{"compound": "SrAg4Ge3", "space_group": "P4/mmm", "method": "DFT-r2SCAN", "atomic volume [Å^3/atom]": 20.7}
{"compound": "MoPd6Au2", "space_group": "C2/m", "method": "DFT-HSE06", "atomic volume [Å^3/atom]": 15.4}